Calculated properties

We ran HSE06 on LaZnPO (space group R-3m, No. 166) (remark: without LO-TO splitting) and found that its top optical phonon is 428 cm-1.
We ran r2SCAN on AlGe2Sb (space group I-42d, No. 122) (biaxially strained by +1.6% in the (001) plane) (remark: without LO-TO splitting) and found that its top optical phonon is 357 cm-1.
We ran CHGNet 0.3.0 (machine-learned potential) on B2 NiAl (space group Pm-3m, No. 221) (shear strain of +4.5% between the [110] and [001] directions) (remark: without LO-TO splitting) and found that its top optical phonon is 223 cm-1.
When FeSi-type RuSi (biaxially strained by -3% in the (111) plane) is calculated with GAM (remark: without LO-TO splitting), the top optical phonon is 511 cm-1.